- BaCaSnBi (Pmmm): r²SCAN (remark: without LO-TO splitting) ω$_{max}$(Γ) 136 1/cm